DFT results

TiWGe (space group P-62m) | WC | density of states within about 0.2 eV of the Fermi level 0.876 states/eV per atom
CuIn2Sn2 (space group C2/c), (100) biaxial strain, ε = +1% | PBEsol | density of states within about 0.2 eV of the Fermi level 0.419 states/eV per atom | mean in-plane stress, positive in tension 0.972 GPa